Simulation summary

Q: What does HSE06@PBE give for NaLiTaNbO6 (R3)?
A: The calculated electronic band gap is 5.1 eV.